At the AM05 level, a Si_Al center in AlKTe₂ (I4/mcm) (-2% (001) epitaxial strain, dopant fraction 1/8) (remark: doubtful: it includes the strain energy of another functional's geometry) shows a substitution energy of 1.79 eV. According to DFT-PBE, Li substituting for Pd (site 1 of 3) in Pd5Ni (P-3m1) (1 in 20) has a substitution energy of -1.18 eV. At the DFT-PBEsol level, a Hf_Ta center in CaFe₄Ta (F-43m) (1 of 4 replaced) shows a substitution energy of -0.67 eV. At the PBE+D3(BJ) level, Sb substituting for Ge (site 3 of 3) in Ge3SiO8 (Pmmm) (1 in 12) (remark: doubtful: it includes the strain energy of another functional's geometry) shows a substitution energy of 2.92 eV. At the DFT-PBE level, a B_C center (site 2 of 3) in C₅Ta₄W (R-3m) (1 of 20 replaced) shows a substitution energy of 0.01 eV. According to DFT-PBEsol, Ag substituting for Cu in CuS (P42/mmc) (1 in 16) has a substitution energy of 0.33 eV. According to DFT-PBEsol, a Si_Al center in AlAs₂Ga₂P (I-4m2) (1 of 5 replaced) has a substitution energy of 1.66 eV. According to revTPSS, a Ti_Zr center in monoclinic O₂Zr (1 of 8 replaced) (remark: doubtful: it includes the strain energy of another functional's geometry) has a substitution energy of 1.65 eV. According to DFT-PBEsol, an As_P center (next to 4 In) in AlIn₄P₅ (I-4) (1 of 15 replaced) has a substitution energy of 0.08 eV. At the MACE-MPA-0 (machine-learned potential) level, a Ga_Ge center in GeSi₇ (R3m) (biaxial ε_∥ = +1% in (0001) ({111} in cubic indices), 1/4 substitution) shows a substitution energy of 0.30 eV. According to DFT-PBE, a Mn_Al center in B2 AlRh (Pm-3m) (1 of 16 replaced) has a substitution energy of 1.26 eV. According to DFT-PBEsol, a Sc_Ti center in CTaTi (Imma) (1 of 8 replaced) has a substitution energy of 0.44 eV. At the DFT-PBEsol level, a Mg_Ti center in Si₆Ti₂W (C222) (1 of 8 replaced) shows a substitution energy of 3.14 eV. According to rev-vdW-DF2, Cl substituting for Te in TaMoSe2Te2 (P-6m2) (1 in 8) has a substitution energy of -0.76 eV. At the r2SCAN+SOC level, Ti substituting for Zr in Hf2ZrCN2 (I4/mmm) (1 in 5) (remark: doubtful: it includes the strain energy of another functional's geometry) shows a substitution energy of 0.07 eV. According to DFT-r2SCAN, a Rh_Ni center (next to 4 Ni and 8 Ru) in CoNi₄Ru₃ (P2/m) (1 of 16 replaced) (remark: doubtful: it includes the strain energy of another functional's geometry) has a substitution energy of -0.04 eV. At the DFT (LDA) level, I substituting for Se in Sn4S5Se2Te (Cm) (1 in 4) shows a substitution energy of -0.51 eV. According to DFT-PBEsol, a Ca_Mg center in cadmium dolomite (C₂CdMgO₆) (1 of 4 replaced) (remark: doubtful: it includes the strain energy of another functional's geometry) has a substitution energy of -0.69 eV. According to DFT-PBE, a Bi_Hf center in BHfNTi (R3m) (1 of 7 replaced) has a substitution energy of 6.74 eV. At the r2SCAN+D3(BJ) level, a W_Hf center in CHfZr (Pmn2₁) (1 of 8 replaced) shows a substitution energy of 0.90 eV. At the PBE+D3(BJ) level, a Ta_Mo center in MoS₃SeW (P3m1) (1 of 4 replaced) shows a substitution energy of -0.65 eV. According to PET-OMat-S (machine-learned potential), a Si_Ga center (next to 2 As and 2 P) in Al₂As₃Ga₂P (Pm) (1 of 8 replaced) has a substitution energy of 1.05 eV. At the rev-vdW-DF2 level, a Ga_Si center (next to 6 Co, 1 Rh and 6 Si) in Co₃RhSi₄ (R3) (1 of 16 replaced) (remark: doubtful: it includes the strain energy of another functional's geometry) shows a substitution energy of 0.36 eV. According to PET-MAD-S 1.6 (machine-learned potential), a Cl_S center (next to 2 Pt and 1 Sn) in PtS₂Se₄Sn₂ (Cm) (1 of 6 replaced) (remark: doubtful: it includes the strain energy of another functional's geometry) has a substitution energy of -0.09 eV.